Computed values

Formula; Space group; Method; Electron effective mass m* [m_0]
tetragonal NaMg₂GaS₄; No. 121; DFT-r2SCAN; 0.30
orthorhombic Rb₃LiSi₄; No. 62; DFT-r2SCAN; 0.54